Calculated properties

We ran r2SCAN+rVV10 on adsorbed Sb cluster of size n = 5 on Al(111) (most stable 3D or vertical isomer) and found that its shortest Sb-Sb distance within the cluster is 2.88 Å, its shortest distance to a surface Al atom is 2.70 Å, its net Hirshfeld spin moment on the cluster is 0.0 μB and its adhesion energy against the free cluster frozen in this shape (positive if bound) is 8.41 eV.